DFT results

Task: estimate the r²SCAN result for NbWFe4 (P-3m1, no. 164).
Answer: absolute local spin moment on Nb including SOC 0.27 μ_B and net spin moment μS from a spin-orbit calculation 9.68 μB per formula unit

Q: What does r²SCAN give for Pu2NCl3 (Ibam, no. 72)?
A: The NN Pu–N separation is 2.30 Å and the NN Pu–Cl separation is 2.81 Å.